crystal  symmetry  method  static dielectric constant κ
monoclinic K<sub>2</sub>AcLaS<sub>4</sub>  P2/m, #10  DFT (PBEsol)  12.4